Computed values

Crystal  Symmetry  Case  Functional  Remark  Electron band mass [m0]
B7As3Sb4  R3  biaxially strained by -1.2% in the (0001) plane  GLLB-SC  -  0.31
Pb2H2Cl4  P21/c  -  HSE06  -  0.71
Ag2CdCl4  C2/m  -  LMBJ  -  0.47
C12H12N2S2  P-1  at a pressure of 3 GPa  rVV10  -  1.16
Pb3Ge5Se2Te6  Cm  [100] axis strained by +1%, remaining dimensions unchanged  LAK  -  0.41
Rb2FeBr5  I4mm  -  PBEsol  not the ground state; doubtful: the gap is so narrow that the bands may be inverted  4.39
Ag7Zr6F31  R-3  under uniaxial strain of -1% in the [11-20] direction  r2SCAN  -  0.76
ordered Mg0.5Hg0.5Te  Pmn21  -  PBEsol+D3  -  0.08
chalcopyrite magnesium silicon phosphide  -  under uniaxial strain of +1% in the [100] direction  rSCAN  -  0.35
Y2ScInN4  Pmmm  -  EV93  -  0.25
PbAg2C2O6  P-3  -  SCAN  -  1.28
CO2 (carbon dioxide)  Pbcn  biaxially strained by -2.25% in the (100) plane  r2SCAN+D3(BJ)  -  0.71
Cu2HgSiTe3S  Pc  -  r2SCAN  -  0.11
C14H14N4O4  P-1  -  r2SCAN+D3(BJ)  doubtful  3.70
Mg4MnCd3S4Te4  Cm  -  r2SCAN  -  0.22
C22H14N2O2S  C2/c  +1.6% biaxial strain in the (100) plane  r2SCAN+D3(BJ)  doubtful  4.06
C12H10Cl2ZnN2O4  P-1  under uniaxial strain of +1.5% in the [100] direction  r2SCAN+D3(BJ)  -  2.73
monoclinic indium germanate  -  +4.5% [001]/[010] shear strain  r2SCAN+D3(BJ)  -  0.26
C8H6N2O2S4  P-1  at a pressure of 1.5 GPa  r2SCAN+D3(BJ)  -  0.79
BSb (boron antimonide)  P42/mnm  -  r2SCAN  -  0.36
MgC4O4  I41/amd  -  r2SCAN  -  1.51
ordered In0.5Al0.5S  Cm  -  r2SCAN  -  0.26
ordered Si0.5Ge0.5  P3m1  -  GLLB-SC  -  0.26
C14H4S12  P-1  +2.4% (010) biaxial strain, out-of-plane dimension fixed  rVV10  -  2.84